Computed values

At the r2SCAN+U level, CrPO4·H2O (space group C2/c) shows a hole mass along an axis tilted 3° from [10−1] of 1.4 m_0, a hole eff. mass (b direction) of 5.4 m_0 and a hole mass along an axis tilted 4° from [101] of 19 m_0.

At the r2SCAN level, Sr3Al2Ge2 (space group C2/m) shows an average volume of strontium atoms by Bader partitioning of 21.7 Å³, an average volume of aluminum atoms by Bader partitioning of 27.4 Å³ and an average volume of germanium atoms by Bader partitioning of 40.8 Å³.

At the r2SCAN level, the Zr-Fe-Co compound Zr2Fe3Co (space group P63/mmc) shows a net magnetization of 1.21 μB per atom.

At the r2SCAN level, Rh8SbTe2 (space group Immm) shows an imaginary part of the dielectric constant due to interband transitions at 3 eV of 13 and an imaginary part of the dielectric constant due to interband transitions at 5 eV of 6.9.

At the r2SCAN level, the La-Ag-Zn compound La5Ag5Zn2 (space group C2/m) shows an ε′(633 nm) of -10 and an optical dielectric constant (imaginary part, 633 nm) of 12.

According to r2SCAN, FrTl2In (space group P21/m) has a Tl 6s PDOS at EF (states/eV/Tl atom) of 0.075, a Tl 6p PDOS at EF (states/eV/Tl atom) of 0.52, an In 5s PDOS at EF (states/eV/In atom) of 0.059 and an In 5p PDOS at EF (states/eV/In atom) of 0.50.

At the r2SCAN level, Bi5O2S5 (space group C2/m) shows a reflectance at a wavelength of 450 nm of 44 %, a reflectance at a wavelength of 550 nm of 40 %, a reflectance at a wavelength of 633 nm of 37 % and a reflectance at a wavelength of 650 nm of 36 %.

At the r2SCAN+U+rVV10 level, RbCoBr3 (space group P63/mmc) shows a ΔHf of -1.22 eV/atom.